We ran r2SCAN on rhombohedral Sc2MgHfRh4 [R-3m] and found that its unscreened Drude plasma energy is 3.85 eV, its lowest unscreened intraband plasma energy over electric-field directions is 3.70 eV, its lowest plasmon frequency is 12.34 eV, its Q_LSP (−ε′/ε″) at 633 nm is 0.42, its total solar absorptance of an opaque surface is 42 % and its visible transmittance T_vis at a film thickness of 10 nm is 42 %. When tetragonal ScRu4Sn3 [I4/mmm] is calculated with r2SCAN, the unscreened Drude plasma energy is 4.07 eV, the lowest unscreened intraband plasma energy over electric-field directions is 3.64 eV, the lowest plasmon frequency is 19.31 eV, the total solar absorptance of an opaque surface is 53 %, the visible transmittance T_vis at a film thickness of 10 nm is 24 % and the energy width ΔE of the hyperbolic window is 0.00 eV. When tetragonal AgAu2In2 [P4/mbm] is calculated with r2SCAN, the unscreened Drude plasma energy is 7.27 eV, the lowest unscreened intraband plasma energy over electric-field directions is 6.39 eV, the lowest plasmon frequency is 10.10 eV, the Q_LSP (−ε′/ε″) at 633 nm is 1.6, the total solar absorptance of an opaque surface is 16 % and the visible transmittance T_vis at a film thickness of 10 nm is 22 %. We ran r2SCAN on tetragonal Ba2RhPd3Sb4 [P-4m2] and found that its unscreened Drude plasma energy is 4.02 eV, its lowest unscreened intraband plasma energy over electric-field directions is 1.33 eV, its lowest plasmon frequency is 12.23 eV, its Q_LSP (−ε′/ε″) at 633 nm is 0.38, its total solar absorptance of an opaque surface is 44 % and its visible transmittance T_vis at a film thickness of 10 nm is 50 %. We ran r2SCAN on tetragonal MgNi4P2 [P4_2/mnm] and found that its unscreened Drude plasma energy is 3.70 eV, its lowest unscreened intraband plasma energy over electric-field directions is 3.34 eV, its lowest plasmon frequency is 20.07 eV, its Q_LSP (−ε′/ε″) at 633 nm is 0.39, its total solar absorptance of an opaque surface is 39 % and its visible transmittance T_vis at a film thickness of 10 nm is 33 %. When RhGaGe [Ima2] is calculated with r2SCAN, the unscreened Drude plasma energy is 6.06 eV, the lowest unscreened intraband plasma energy over electric-field directions is 4.99 eV, the lowest plasmon frequency is 17.36 eV, the Q_LSP (−ε′/ε″) at 633 nm is 0.59, the total solar absorptance of an opaque surface is 36 % and the visible transmittance T_vis at a film thickness of 10 nm is 32 %. We ran r2SCAN on orthorhombic Ba3Mg3In8 [Immm] and found that its unscreened Drude plasma energy is 3.10 eV, its lowest unscreened intraband plasma energy over electric-field directions is 2.48 eV, its lowest plasmon frequency is 10.63 eV, its Q_LSP (−ε′/ε″) at 633 nm is 0.18, its total solar absorptance of an opaque surface is 37 % and its visible transmittance T_vis at a film thickness of 10 nm is 18 %. We ran r2SCAN on tetragonal NbIr4Al5 [P4/mmm] and found that its unscreened Drude plasma energy is 4.24 eV, its lowest unscreened intraband plasma energy over electric-field directions is 4.11 eV, its lowest plasmon frequency is 23.07 eV, its Q_LSP (−ε′/ε″) at 633 nm is 0.01, its total solar absorptance of an opaque surface is 46 % and its visible transmittance T_vis at a film thickness of 10 nm is 29 %. We ran r2SCAN on orthorhombic LaYPdPt [Amm2] and found that its unscreened Drude plasma energy is 4.43 eV, its lowest unscreened intraband plasma energy over electric-field directions is 3.51 eV, its lowest plasmon frequency is 11.67 eV, its total solar absorptance of an opaque surface is 46 %, its visible transmittance T_vis at a film thickness of 10 nm is 31 % and its energy width ΔE of the hyperbolic window is 0.00 eV. When hexagonal Ni5Al [P-62m] is calculated with r2SCAN, the unscreened Drude plasma energy is 5.05 eV, the lowest unscreened intraband plasma energy over electric-field directions is 4.96 eV, the lowest plasmon frequency is 14.73 eV, the Q_LSP (−ε′/ε″) at 633 nm is 0.56, the total solar absorptance of an opaque surface is 32 % and the visible transmittance T_vis at a film thickness of 10 nm is 26 %. We ran r2SCAN on tetragonal Sc2CoIr3Si4 [P-4m2] and found that its unscreened Drude plasma energy is 3.83 eV, its lowest unscreened intraband plasma energy over electric-field directions is 2.59 eV, its lowest plasmon frequency is 20.53 eV, its Q_LSP (−ε′/ε″) at 633 nm is 0.08, its total solar absorptance of an opaque surface is 42 % and its visible transmittance T_vis at a film thickness of 10 nm is 29 %. We ran r2SCAN on tetragonal Nb5AlSb2 [I4/mcm] and found that its unscreened Drude plasma energy is 3.06 eV, its lowest unscreened intraband plasma energy over electric-field directions is 2.85 eV, its lowest plasmon frequency is 19.47 eV, its total solar absorptance of an opaque surface is 42 %, its visible transmittance T_vis at a film thickness of 10 nm is 20 % and its energy width ΔE of the hyperbolic window is 0.00 eV.